DFT results

| Formula | Method | Remark | Transition-state level on the energy profile, with the gas-phase reactant as zero [eV] |
|---|---|---|---|
| surface reaction SiH2F2_ads → SiH2F_ads + F_ads on single-crystal Ru(0001) | RPBE//rev-vdW-DF2 | the path may rise further; it probably has a faster way to split; only an estimate, as no saddle converged; a reactant or product has no intact minimum | 0.22 |
| surface reaction AlH2I_ads → AlH2_ads + I_ads on single-crystal Mo(110) | optB88-vdW//rev-vdW-DF2 | the same calculation in rev-vdW-DF2 missed its lab check | -3.58 |